Computed values

Compound & Case & Method & Remark & Hirshfeld-partitioned spin magnetization on Sn [μB] & Total magnetisation [μB] \\
\hline
one Sn atom on free-standing monolayer 1T-HfSe2 with one Se vacancy in the upper face & where it lands from above & r2SCAN+rVV10 & the spin state depends on the k-mesh & 0.01 & 2 \\
single Sn atom on S-deficient freestanding monolayer 1T-HfS$_{2}$, one S atom removed from the top surface & adsorbed from below & r2SCAN+rVV10 & the spin state depends on the k-mesh & 0.00 & 0 \\